Calculated properties

We ran r2SCAN meta-GGA on the Fe-Zn-Ga compound Fe5ZnGa2 [#139] and found that its average interband ε₂ between 800 and 2500 nm is 42. When Rb2Mn(SeO4)2·6H2O [P21/c] is calculated with r²SCAN+U, the width of the fully spin-polarized energy window below the VBM is 1.86 eV and the opposite-spin conduction band edge above the CBM is 0.06 eV. We ran r²SCAN + spin-orbit coupling on ordered Na0.5Li0.5YF4 [#63] and found that its valence-band spin-splitting energy is 0.00 meV, its valence-band spin-splitting coefficient α is 0.00 eV Å, its conduction-band spin splitting is 0.00 meV and its spin-splitting parameter α of the conduction band is 0.00 eV Å. We ran r2SCAN meta-GGA on the Mg-Ag-Zn-Al compound Mg2Ag2Zn5Al [#127] and found that its mean atoms-in-molecules (AIM) charge on Mg is 1.57 e, its mean atoms-in-molecules (AIM) charge on Ag is -1.08 e, its mean atoms-in-molecules (AIM) charge on Zn is -0.32 e and its mean atoms-in-molecules (AIM) charge on Al is 0.59 e. We ran r2SCAN meta-GGA on the Pd-Ag-Au compound Pd5Ag2Au2 [#2] and found that its average interband ε₂ between 800 and 2500 nm is 40. When BaSb2Xe5F22 [#69] is calculated with r2SCAN meta-GGA, the principal component of the electric field gradient at the barium site is 4.69 ×10²¹ V/m², the (Vxx − Vyy)/Vzz at the Ba site is 0.40, the magnitude of e²qQ/h at the Ba site is 26.8 MHz, the position of the highest-frequency peak in the barium NQR spectrum is 13.7 MHz, the principal component of the electric field gradient at the antimony site is 4.13 ×10²¹ V/m² and the (Vxx − Vyy)/Vzz at the Sb site is 0.06. When the Eu-Pd-Al compound EuPd3Al2 [#191] is calculated with r2SCAN meta-GGA, the ΔEf is -0.88 eV/atom. When the Mg-Au-Sn compound MgAu3Sn [#59] is calculated with r2SCAN meta-GGA, the imaginary dielectric function ε2 (interband only) at 3 eV is 7.7 and the imaginary dielectric function ε2 (interband only) at 5 eV is 4.6. We ran r2SCAN meta-GGA on the Nd-Au-Pb compound NdAuPb [#194] and found that its unscreened intraband plasma energy is 2.72 eV, its lowest bare plasma energy over all polarisations is 1.81 eV, its lowest plasmon energy is 11.00 eV, its Q_LSP (−ε′/ε″) at 633 nm is 0.15, its solar absorptance αs (opaque) is 44 % and its luminous transmittance of a 10 nm thick film is 28 %. We ran r²SCAN+U on MnUO4 (manganese uranium oxide) [#74] and found that its volume magnetization μ0M is 0.74 T. When RbMg4Mn6O15 (rubidium magnesium manganese oxide) [#229] is calculated with r²SCAN+U, the modulus of rigidity (G) is 81.7 GPa, the Young modulus is 202 GPa, the ν is 0.24, the density ρ is 4.39 g/cm3, the bulk modulus −V(∂P/∂V) is 127 GPa and the A^U is 0.08. When Y5Br8 (yttrium bromide) [#12] is calculated with r²SCAN+rVV10, the ħω_p is 1.30 eV, the root-mean-square Fermi velocity is 2.91 ×10⁵ m/s, the product of electrical resistivity ρ and carrier mean free path λ is 93.0 ×10⁻¹⁶ Ω m², the plasma frequency along the direction where it is lowest is 0.32 eV, the maximum plasma frequency is 2.17 eV and the ρλ product along the best axis is 36.2 ×10⁻¹⁶ Ω m². When the V-W-Al compound V2WAl [#123] is calculated with r2SCAN meta-GGA, the mean atoms-in-molecules (AIM) charge on V is 0.54 e, the mean atoms-in-molecules (AIM) charge on W is -1.35 e and the mean atoms-in-molecules (AIM) charge on Al is 0.27 e. We ran r2SCAN meta-GGA on Dy3GaS6 (dysprosium gallium sulfide) [#36] and found that its mean atoms-in-molecules (AIM) charge on Dy is 1.98 e, its mean atoms-in-molecules (AIM) charge on Ga is 1.31 e and its mean atoms-in-molecules (AIM) charge on S is -1.21 e. When C16H16Cl2N4 [P-1] is calculated with r²SCAN+rVV10, the electron effective mass in a direction tilted 13 degrees from the c axis is 3.2 m₀, the conduction-band effective mass 16° off the ac-plane normal is 7.2 m₀ and the me* at 15° from the (100) plane normal is 23 m₀. We ran r²SCAN+rVV10 on ZnSn2As3 [Cc] (remark: elastically unstable) and found that its elastic modulus c11 is 73.7 GPa, its elastic modulus c12 is 30.7 GPa, its elastic modulus c13 is 35.2 GPa, its elastic modulus c22 is 76.1 GPa, its elastic modulus c23 is 40.1 GPa and its elastic modulus c33 is 97.4 GPa.